{"compound": "L12 InPt3", "system": "uniaxial [110] strain of +1.6%", "method": "WC", "electronic DOS in a window of about ±0.2 eV centered on the Fermi energy [states/eV per atom]": 0.768, "mean Fermi speed [10⁵ m/s]": 3.890}
{"compound": "Ga3N2Sn2Ti", "space_group": "P3m1", "method": "PBEsol", "electronic DOS in a window of about ±0.2 eV centered on the Fermi energy [states/eV per atom]": 0.343}
{"compound": "Ti3Nb3Pb2", "space_group": "R32", "method": "r2SCAN", "electronic DOS in a window of about ±0.2 eV centered on the Fermi energy [states/eV per atom]": 1.174, "spin polarization around the Fermi energy [%]": 7.47, "maximum local spin moment [μ_B]": 0.451}
{"compound": "Ag4Al2Y3", "space_group": "C2/m", "method": "LDA", "electronic DOS in a window of about ±0.2 eV centered on the Fermi energy [states/eV per atom]": 0.646}
{"compound": "CN3Nb3Ti", "space_group": "R3m", "system": "(10-10) in-plane biaxial strain of -1.5%", "method": "r2SCAN", "electronic DOS in a window of about ±0.2 eV centered on the Fermi energy [states/eV per atom]": 0.335, "strain-induced change in total energy [meV/atom]": 9.044, "mean in-plane stress σ∥ (positive = tensile) [GPa]": -8.899}
{"compound": "In3GaN3Sb", "space_group": "P3m1", "system": "+0.5% uniaxial strain along [0001]", "method": "r2SCAN+rVV10", "electronic DOS in a window of about ±0.2 eV centered on the Fermi energy [states/eV per atom]": 0.175, "strain-induced change in total energy [meV/atom]": 0.047, "σ_uniaxial (tensile > 0) [GPa]": 0.373}
{"compound": "Co2CuNi", "space_group": "P21/m", "system": "uniaxial [100] strain of +3%", "method": "SOGGA", "electronic DOS in a window of about ±0.2 eV centered on the Fermi energy [states/eV per atom]": 1.094, "spin polarization around the Fermi energy [%]": -69.03, "maximum local spin moment [μ_B]": 1.646}
{"compound": "NiPd6Zn", "space_group": "P4/mmm", "method": "r2SCAN", "electronic DOS in a window of about ±0.2 eV centered on the Fermi energy [states/eV per atom]": 1.106, "spin polarization around the Fermi energy [%]": -39.41, "maximum local spin moment [μ_B]": 1.013}
{"compound": "CdCu7", "space_group": "Fm-3m", "system": "uniaxial [001] strain of +0.75%", "method": "r2SCAN", "electronic DOS in a window of about ±0.2 eV centered on the Fermi energy [states/eV per atom]": 0.300, "strain-induced change in total energy [meV/atom]": 0.126, "σ_uniaxial (tensile > 0) [GPa]": 0.573}
{"compound": "Cr6IrRh", "space_group": "Pm-3", "method": "AM05", "electronic DOS in a window of about ±0.2 eV centered on the Fermi energy [states/eV per atom]": 1.556}
{"compound": "Ga3Pt4Y2Zn", "space_group": "P-4m2", "system": "-3.6% strain along [110], no Poisson relaxation", "method": "PBEsol", "electronic DOS in a window of about ±0.2 eV centered on the Fermi energy [states/eV per atom]": 0.423, "strain-induced change in total energy [meV/atom]": 17.46, "σ_uniaxial (tensile > 0) [GPa]": -9.012}
{"compound": "Al4As4PSb", "space_group": "Imm2", "system": "pressurized to 4 GPa", "method": "PBEsol", "electronic DOS in a window of about ±0.2 eV centered on the Fermi energy [states/eV per atom]": 0.300}
{"compound": "Am4AsP3", "space_group": "Pm-3m", "method": "r2SCAN", "electronic DOS in a window of about ±0.2 eV centered on the Fermi energy [states/eV per atom]": 1.460, "spin polarization around the Fermi energy [%]": 98.11, "maximum local spin moment [μ_B]": 5.983}
{"compound": "niobium hemicarbide", "space_group": "P-3m1", "method": "MS-PBEl", "electronic DOS in a window of about ±0.2 eV centered on the Fermi energy [states/eV per atom]": 0.396, "mean Fermi speed [10⁵ m/s]": 3.105}
{"compound": "Co6CuTa", "space_group": "P4/mmm", "system": "uniaxial [001] strain of +1%", "method": "PBEsol", "electronic DOS in a window of about ±0.2 eV centered on the Fermi energy [states/eV per atom]": 1.041, "spin polarization around the Fermi energy [%]": -81.94, "maximum local spin moment [μ_B]": 1.706, "strain-induced change in total energy [meV/atom]": 0.625, "σ_uniaxial (tensile > 0) [GPa]": 1.853}
{"compound": "Al5Pt3Ti", "space_group": "Imm2", "system": "uniaxial [100] strain of +3%", "method": "OFR2", "electronic DOS in a window of about ±0.2 eV centered on the Fermi energy [states/eV per atom]": 0.560}